Crystal & Space group & Theory & Result \\
\hline
ZnBe2O3 & Cmc21 & HSEsol & formation enthalpy -2.48 eV atom⁻¹ \\
Sr8Pd & Fm-3m, #225 & GGA-PBEsol & calculated density 3.14 g/cm³; DOS at EF 0.93 per eV per atom \\